With HSE06, we obtain for Bi₂SnGaZnSb in Imm2, no. 44 an energy of mixing from ZnGaSnSb3 and ZnGaSnBi3 in the Imm2 structure of -2.467 meV/atom.